- Li5TaO5 [C2/m]: r2SCAN Fröhlich electron-phonon coupling parameter for holes 5.03, binding energy of the hole polaron 419 meV, mean longitudinal optical phonon energy 77 meV
- fluorite-type SrCl2 [Fm-3m]: r2SCAN+rVV10 and r2SCAN Fröhlich electron-phonon coupling parameter for holes 5.70, mean longitudinal optical phonon energy 29 meV
- monoclinic erbium chloride (ErCl3) [C2/m]: r2SCAN+rVV10 and r2SCAN Fröhlich electron-phonon coupling parameter for holes 5.72, mean longitudinal optical phonon energy 29 meV
- monoclinic holmium niobate (HoNbO4) [C2/c]: r2SCAN Fröhlich electron-phonon coupling parameter for holes 3.82, binding energy of the hole polaron 273 meV, mean longitudinal optical phonon energy 67 meV
- Ca3HfZr2N6 [C2/m]: r2SCAN Fröhlich electron-phonon coupling parameter for holes 1.04, binding energy of the hole polaron 74 meV, m_pol (holes) 0.63 m₀, mean longitudinal optical phonon energy 71 meV
- rhombohedral SrCa8Sb6 [R-3]: r2SCAN+rVV10 and r2SCAN Fröhlich electron-phonon coupling parameter for holes 1.12, binding energy of the hole polaron 26 meV, m_pol (holes) 0.59 m₀, mean longitudinal optical phonon energy 23 meV
- BaSr2Bi2 [P-3m1]: r2SCAN+rVV10 and r2SCAN Fröhlich electron-phonon coupling parameter for holes 1.74, binding energy of the hole polaron 25 meV, mean longitudinal optical phonon energy 14 meV
- monoclinic Nd(HF)(BF4)2F [P2_1/m]: r2SCAN Fröhlich electron-phonon coupling parameter for holes 17.5, mean longitudinal optical phonon energy 51 meV